Calculated properties

Q: What does DFT (PBEsol) give for AuMn3Nb2 (P63/mmc) (remark: without LO-TO splitting)?
A: The highest optical phonon frequency at Γ is 321 cm^-1.

Task: estimate the DFT (PBEsol) result for TiCu2Ga5 (I4/mmm) (-0.5% biaxial strain in the (001) plane).
Answer: atomic volume 14.3 Å³ per atom

Task: estimate the DFT (PBEsol) result for ordered Cs0.5Na0.5O (C2/c).
Answer: CBM effective mass 0.78 m0

Task: estimate the LAK result for AgCuCoSn (Pmmm).
Answer: DOS within ~0.2 eV of E_F 0.701 states/eV per atom and mean magnitude of the group velocity on the Fermi surface 3.443 10⁵ m/s